First-principles data

Crystal; System; Theory; Remark; Result
amorphous oxide of In and Zn in the atomic ratio 1:1; "O atom (bonded to 3 In and 1 Zn; to 3 In and 2 Zn without the defect; 3.13 Å from the defect) at an O vacancy (charge +2; the missing O was bonded to 4 In; nearest metals In at 2.1 Å, In at 2.3 Å, In at 2.6 Å, In at 2.7 Å and Zn at 3.0 Å)"; r²SCAN; "such values missed their lab check; a learned potential made the glass; includes a lasting rearrangement of the glass"; "¹⁷O QCC (C_Q) 2.82 MHz; η_Q 0.62"
InGaZnO4 in the amorphous state; "O atom (bonded to 2 In, 1 Ga and 1 Zn; 3.27 Å from the defect) at an O vacancy holding one H (charge +1; as H on metal; the missing O was bonded to 1 Ga and 3 Zn; nearest metals Zn at 1.8 Å, Zn at 1.9 Å, Zn at 2.6 Å, Ga at 3.0 Å and In at 3.4 Å)"; LAK on r²SCAN geometries; "such values missed their lab check; a learned potential made the glass"; ¹⁷O QCC (C_Q) 2.67 MHz
amorphous In-Ga-Zn oxide (In:Ga:Zn = 1:3:6); "O atom (bonded to 1 In, 1 Ga and 1 Zn; to 1 In, 1 Ga and 2 Zn without the defect; 3.86 Å from the defect) at interstitial H (charge -1; as a hydroxyl; nearest metals Zn at 2.4 Å, Zn at 2.5 Å, Zn at 2.6 Å, Ga at 2.6 Å and Zn at 3.0 Å)"; r²SCAN; "such values missed their lab check; a learned potential made the glass; metals trap two of the electrons, and in HSE06 such forms are almost never as stable as charge +1; includes a lasting rearrangement of the glass"; "¹⁷O QCC (C_Q) -3.73 MHz; η_Q 0.28"
amorphous oxide of In and Zn in the atomic ratio 2:1; "O atom (bonded to 3 In and 1 Zn; 3.54 Å from the defect) at interstitial H (charge +1; as a hydroxyl; nearest metals Zn at 2.3 Å, In at 2.6 Å, In at 2.7 Å, In at 2.8 Å and In at 2.8 Å)"; r²SCAN; "such values missed their lab check; a learned potential made the glass"; "¹⁷O QCC (C_Q) -3.45 MHz; η_Q 0.34"
amorphous In-Ga-Zn oxide (In:Ga:Zn = 2:1:1); "O atom (bonded to 2 In and 1 Zn; 3.81 Å from the defect) at an O vacancy holding two H (charge +2; as one H on metal and a hydroxyl; the missing O was bonded to 3 In and 1 Zn; nearest metals Zn at 1.8 Å, In at 2.1 Å, In at 2.4 Å, In at 2.4 Å and Ga at 3.8 Å)"; LAK on r²SCAN geometries; "such values missed their lab check; a learned potential made the glass"; ¹⁷O QCC (C_Q) 3.90 MHz
amorphous In-Ga-Zn oxide (In:Ga:Zn = 1:1:4); "O atom (bonded to 1 In, 1 Ga and 2 Zn; 3.00 Å from the defect) at an O vacancy holding two H (charge +2; as one H on metal and a hydroxyl; the missing O was bonded to 1 Ga and 2 Zn; nearest metals Ga at 1.8 Å, Zn at 1.9 Å, Zn at 2.9 Å, Ga at 3.3 Å and Zn at 3.4 Å)"; r²SCAN; "such values missed their lab check; a learned potential made the glass"; "¹⁷O QCC (C_Q) 3.95 MHz; η_Q 0.32"
non-crystalline In–Ga–Zn oxide with [In]:[Ga]:[Zn] = 5:1:6; "O atom (bonded to 3 In and 1 Zn; 2.79 Å from the defect) at interstitial H (charge -1; as H on metal; nearest metals Zn at 1.7 Å, Zn at 1.7 Å, Ga at 2.8 Å, Zn at 3.0 Å and In at 3.1 Å)"; HSE06 on r²SCAN geometries; "such values missed their lab check; a learned potential made the glass; usually not the lowest form at this charge"; ¹⁷O QCC (C_Q) -1.19 MHz
amorphous oxide of In and Zn in the atomic ratio 1:2; "O atom (bonded to 2 In and 1 Zn; to 3 In and 1 Zn without the defect; 3.95 Å from the defect) at interstitial H (charge -1; as a hydroxyl; nearest metals Zn at 2.5 Å, Zn at 2.5 Å, Zn at 2.7 Å, In at 2.9 Å and Zn at 3.1 Å)"; LAK on r²SCAN geometries; "such values missed their lab check; a learned potential made the glass; it may ionize in a larger cell; metals trap two of the electrons, and in HSE06 such forms are almost never as stable as charge +1; includes a lasting rearrangement of the glass"; ¹⁷O QCC (C_Q) 3.71 MHz